When orthorhombic Ca2NbN3 (space group Cmce) is calculated with DFT-r2SCAN, the electric field gradient (EFG) Vzz at niobium nuclei is -11.6 ×10²¹ V/m², the ηQ(Nb) is 0.61, the unsigned quadrupole coupling constant (QCC) of Nb is 89.6 MHz and the highest ν_NQR(Nb) is 14.5 MHz.
We ran r2SCAN+U on monoclinic WP3O9 (space group Cc) and found that its electric field gradient (EFG) Vzz at tungsten nuclei is 2.36 ×10²¹ V/m² and its ηQ(W) is 0.88.
When orthorhombic YMgCu10 (space group Pmmm) is calculated with DFT-r2SCAN, the electric field gradient (EFG) Vzz at yttrium nuclei is 5.67 ×10²¹ V/m², the ηQ(Y) is 0.10, the electric field gradient (EFG) Vzz at magnesium nuclei is 1.69 ×10²¹ V/m², the ηQ(Mg) is 0.07, the unsigned quadrupole coupling constant (QCC) of Mg is 8.12 MHz and the highest ν_NQR(Mg) is 2.44 MHz.
When hexagonal Ba3Sr3InGa2 (space group P-62m) is calculated with DFT-r2SCAN, the electric field gradient (EFG) Vzz at barium nuclei is 6.09 ×10²¹ V/m², the ηQ(Ba) is 0.09, the unsigned quadrupole coupling constant (QCC) of Ba is 34.8 MHz, the highest ν_NQR(Ba) is 17.4 MHz, the electric field gradient (EFG) Vzz at strontium nuclei is 2.16 ×10²¹ V/m² and the ηQ(Sr) is 0.57.
We ran DFT-r2SCAN on tetragonal Ti2Ru5AlB2 (space group P4/mbm) and found that its electric field gradient (EFG) Vzz at titanium nuclei is -1.73 ×10²¹ V/m², its ηQ(Ti) is 0.11, its unsigned quadrupole coupling constant (QCC) of Ti is 10.3 MHz, its highest ν_NQR(Ti) is 2.21 MHz, its electric field gradient (EFG) Vzz at aluminum nuclei is 0.65 ×10²¹ V/m² and its ηQ(Al) is 0.00.
We ran DFT-r2SCAN on hexagonal Ca5LaIn3 (space group P6_3/mcm) and found that its electric field gradient (EFG) Vzz at lanthanum nuclei is 3.29 ×10²¹ V/m², its ηQ(La) is 0.00, its unsigned quadrupole coupling constant (QCC) of La is 16.4 MHz, its highest ν_NQR(La) is 3.52 MHz, its electric field gradient (EFG) Vzz at indium nuclei is 5.57 ×10²¹ V/m² and its ηQ(In) is 0.88.
We ran r2SCAN+rVV10 on monoclinic Cs5Br2Cl3 (space group C2/m) and found that its electric field gradient (EFG) Vzz at bromine nuclei is 0.96 ×10²¹ V/m², its ηQ(Br) is 0.25, its unsigned quadrupole coupling constant (QCC) of Br is 7.20 MHz and its highest ν_NQR(Br) is 3.64 MHz.
We ran r2SCAN+rVV10 on monoclinic BaB2Br8 (space group C2/c) and found that its electric field gradient (EFG) Vzz at barium nuclei is 3.86 ×10²¹ V/m², its ηQ(Ba) is 0.19, its unsigned quadrupole coupling constant (QCC) of Ba is 22.0 MHz, its highest ν_NQR(Ba) is 11.1 MHz, its electric field gradient (EFG) Vzz at boron nuclei is -0.61 ×10²¹ V/m² and its ηQ(B) is 0.66.
When C14H15ClN2O (space group P-1) is calculated with r2SCAN+rVV10, the electric field gradient (EFG) Vzz at oxygen nuclei is -16.4 ×10²¹ V/m², the ηQ(O) is 0.95, the unsigned quadrupole coupling constant (QCC) of O is 10.2 MHz, the highest ν_NQR(O) is 2.71 MHz, the electric field gradient (EFG) Vzz at chlorine nuclei is 2.67 ×10²¹ V/m² and the ηQ(Cl) is 0.61.
We ran DFT-r2SCAN on orthorhombic MgTi2Pt3 (space group Cmmm) and found that its electric field gradient (EFG) Vzz at magnesium nuclei is -0.16 ×10²¹ V/m², its ηQ(Mg) is 0.03, its unsigned quadrupole coupling constant (QCC) of Mg is 0.753 MHz and its highest ν_NQR(Mg) is 0.226 MHz.
We ran r2SCAN+rVV10 on orthorhombic SrEuGeSe4 (space group Ama2) and found that its electric field gradient (EFG) Vzz at strontium nuclei is -5.38 ×10²¹ V/m², its ηQ(Sr) is 0.09, its unsigned quadrupole coupling constant (QCC) of Sr is 39.7 MHz, its highest ν_NQR(Sr) is 6.61 MHz, its electric field gradient (EFG) Vzz at europium nuclei is -14.0 ×10²¹ V/m² and its ηQ(Eu) is 0.16.
When tetragonal Rh5Zn2SiB2 (space group P4/mbm) is calculated with DFT-r2SCAN, the electric field gradient (EFG) Vzz at boron nuclei is -0.24 ×10²¹ V/m², the ηQ(B) is 0.94, the unsigned quadrupole coupling constant (QCC) of B is 0.237 MHz and the highest ν_NQR(B) is 0.135 MHz.
When CaSn3 (space group P4mm) is calculated with DFT-r2SCAN, the electric field gradient (EFG) Vzz at calcium nuclei is -0.02 ×10²¹ V/m².
We ran DFT-r2SCAN on orthorhombic WCr5 (space group Cmmm) and found that its electric field gradient (EFG) Vzz at tungsten nuclei is -10.6 ×10²¹ V/m² and its ηQ(W) is 0.18.
We ran DFT-r2SCAN on orthorhombic Mn2SnS4 (space group Cmmm) and found that its electric field gradient (EFG) Vzz at manganese nuclei is -0.27 ×10²¹ V/m², its ηQ(Mn) is 0.58, its unsigned quadrupole coupling constant (QCC) of Mn is 2.18 MHz, its highest ν_NQR(Mn) is 0.617 MHz, its electric field gradient (EFG) Vzz at tin nuclei is 1.03 ×10²¹ V/m² and its ηQ(Sn) is 0.50.
When orthorhombic Ba2GaZrSe5 (space group Cmc2_1) is calculated with r2SCAN+rVV10, the electric field gradient (EFG) Vzz at gallium nuclei is 6.77 ×10²¹ V/m², the ηQ(Ga) is 0.93, the unsigned quadrupole coupling constant (QCC) of Ga is 28.0 MHz, the highest ν_NQR(Ga) is 15.9 MHz, the electric field gradient (EFG) Vzz at zirconium nuclei is -1.57 ×10²¹ V/m² and the ηQ(Zr) is 0.23.